Simulation summary

[GW (G₀W₀@PBEsol)] cubic potassium antimonide (Fm3̄m): calculated bandgap energy = 1.56 eV; vs experiment: band gap 1.4 eV (cubic, p-type photocathode)